r²SCAN run on Al₂InGaN₄ (#6) (remark: doubtful: it includes the strain energy of another functional's geometry) finished: energy of mixing ΔE_mix (reference states: In₃GaN₄ and Al₃GaN₄, both in space group Pm) = 37.13 meV per atom